{"compound": "AgGeF6", "space_group": "C2/m", "method": "r2SCAN+rVV10", "mean spins with what they induce (Ag) [μB]": 1}